{"compound": "CaThI6", "space_group": "C2/m, monoclinic", "system": "sheet, 3L", "method": "r2SCAN+D3(BJ)", "ionization energy [eV]": 6.70}
{"compound": "BiGaSe3", "space_group": "P21/m, monoclinic", "system": "(010) surface plane, d_slab = 11.7 Å", "method": "LDA", "remark": "doubtful: the cells may differ in a second way, such as a distortion that only some of them made, so their differences needn't come from the stated change", "ionization energy [eV]": 5.53}
{"compound": "In3Ga2Sb5", "space_group": "I-4m2, tetragonal", "system": "(100) surface plane, d_slab = 4.5 Å", "method": "LDA", "ionization energy [eV]": 4.91}
{"compound": "MgZn2Se3", "space_group": "I-4m2", "system": "(100) surface, 6.1 Å film", "method": "r2SCAN+D3(BJ)", "ionization energy [eV]": 5.94}
{"compound": "Ag2SiS3", "space_group": "Cmc21, orthorhombic", "system": "(100) surface plane, d_slab = 5.7 Å", "method": "HSE06", "ionization energy [eV]": 6.35}
{"compound": "HfTiPt2Se8", "space_group": "C2, monoclinic", "system": "sheet, 2L", "method": "rVV10", "remark": "doubtful: the cells may differ in a second way, such as a distortion that only some of them made, so their differences needn't come from the stated change", "ionization energy [eV]": 5.55}
{"compound": "CuAsO4", "space_group": "I41md", "system": "(100) surface, 9.5 Å film", "method": "r2SCAN", "ionization energy [eV]": 7.64}
{"compound": "Hg2SeTe", "space_group": "Pmn21", "system": "(100) surface, 4.5 Å film", "method": "HSE12", "ionization energy [eV]": 5.80}
{"compound": "Ca3SnSe4", "space_group": "P4/mmm, tetragonal", "system": "(110) surface plane, d_slab = 5.9 Å", "method": "r2SCAN", "ionization energy [eV]": 4.38}
{"compound": "MgHgTe2", "space_group": "I-42d", "system": "(110) surface, 9.1 Å film", "method": "r2SCAN", "ionization energy [eV]": 5.64}
{"compound": "RuIr2Cu2Al4", "space_group": "I-4m2, tetragonal", "system": "(100) surface plane, d_slab = 4.0 Å", "method": "optB88-vdW", "ionization energy [eV]": 4.66}
{"compound": "Na2PdCl6", "system": "neutral Na-on-Pd antisite in a sheet, 36-atom cell", "method": "HSE06", "ionization energy [eV]": 8.08}
{"compound": "FrLuS2", "space_group": "R-3m, rhombohedral", "system": "(11-20) surface plane, d_slab = 7.9 Å", "method": "r2SCAN+SOC", "ionization energy [eV]": 4.31}
{"compound": "InGaSSe", "system": "magnesium-for-gallium substitution in a sheet, on 1 of 9 sublattice sites", "method": "HSE03", "remark": "doubtful", "ionization energy [eV]": 6.20}
{"compound": "TiS2", "space_group": "C2/m, monoclinic", "system": "sheet, 4L", "method": "r2SCAN+D3(BJ)", "ionization energy [eV]": 6.04}
{"compound": "Li4SrBi2", "space_group": "R-3m, rhombohedral", "system": "(11-20) surface plane, d_slab = 9.5 Å", "method": "r2SCAN+rVV10", "ionization energy [eV]": 3.90}
{"compound": "vacancy-ordered double perovskite K2TiCl6", "space_group": "Fm-3m", "system": "(111) surface, 5.6 Å film", "method": "r2SCAN", "ionization energy [eV]": 7.20}
{"compound": "InGa2As2Sb", "space_group": "Imm2, orthorhombic", "system": "(100) surface plane, d_slab = 4.2 Å", "method": "HSE06", "ionization energy [eV]": 5.43}
{"compound": "Ge2Si", "space_group": "I41/amd, tetragonal", "system": "(101) surface plane, 7.7 Å film with H-terminated surfaces", "method": "AM05", "ionization energy [eV]": 4.38}
{"compound": "Zr3Ti2S10", "space_group": "C2/m", "system": "sheet, 2 layers", "method": "rVV10", "ionization energy [eV]": 6.33}
{"compound": "VOF2", "space_group": "Imm2, orthorhombic", "system": "sheet, 2L", "method": "r2SCAN+D3(BJ)", "ionization energy [eV]": 7.34}
{"compound": "Li2TeI6", "system": "sheet", "method": "mBEEF", "ionization energy [eV]": 6.80}
{"compound": "BiF2Cl", "space_group": "Cmcm, orthorhombic", "system": "(001) surface plane, d_slab = 14.3 Å", "method": "HSE06", "ionization energy [eV]": 8.88}
{"compound": "KGeVCl6", "space_group": "P312, trigonal", "system": "(11-20) surface plane, d_slab = 13.0 Å", "method": "LDA", "ionization energy [eV]": 5.28}
{"compound": "Nb2Sn3S7Se3", "space_group": "Cm, monoclinic", "system": "sheet, 1L", "method": "HSE06+D3(BJ)", "remark": "doubtful: this k-mesh is coarse for a metal", "ionization energy [eV]": 5.83}
{"compound": "Ag3AsS4", "space_group": "Pmn21, orthorhombic", "system": "(100) surface plane, d_slab = 3.9 Å", "method": "MS0", "ionization energy [eV]": 5.71}
{"compound": "LiSrBi", "space_group": "Pnma, orthorhombic", "system": "(100) surface plane, d_slab = 12.1 Å", "method": "WC", "ionization energy [eV]": 3.57}
{"compound": "GaAlAsSb", "space_group": "R3m, rhombohedral", "system": "(11-20) surface plane, d_slab = 10.4 Å", "method": "LDA", "ionization energy [eV]": 4.97}
{"compound": "CsK2AsO4", "space_group": "I-42m, tetragonal", "system": "(100) surface plane, d_slab = 15.9 Å", "method": "PBEsol", "ionization energy [eV]": 5.23}
{"compound": "ZrTeS4", "system": "selenium-for-sulfur substitution (next to 2 Te and 1 Zr) in a sheet, on 1 of 48 sublattice sites", "method": "HSE12s", "remark": "doubtful: the cells may differ in a second way, such as a distortion that only some of them made, so their differences needn't come from the stated change", "ionization energy [eV]": 6.53}
{"compound": "CaPbO3", "space_group": "Pnma, orthorhombic", "system": "(001) surface plane, d_slab = 11.3 Å", "method": "HISS", "ionization energy [eV]": 7.21}
{"compound": "hexagonal La2O2S", "system": "(11-20) surface plane, d_slab = 4.0 Å", "method": "HSE06@PBE", "ionization energy [eV]": 5.28}